We ran DFT-r2SCAN on Cd substituting for Ir in IrO2 (space group Pa-3) (1 in 16) (remark: doubtful: the average over energy may be far from the value at the Fermi level itself, and can even change the other way) and found that its DOS near E_F (about ±0.4 eV) is 0.598 states/eV per atom.

We ran DFT-PBEsol on a (100) film of YTi2Ir2 (about 8 Å thick (on the ordered crystal's own axes), with Rh for the outermost Ir) and found that its E_vac − E_F is 3.78 eV.